Simulation summary

[DFT-HSE06] Cu2HgSnTe4 (space group I-42m), -2.4% uniaxial strain along [001]: calculated band gap = 0.39 eV